compound  symmetry  method  ε′(633 nm)  ε2 at 633 nm
In7Te  Fm-3m  DFT-r2SCAN  -22  30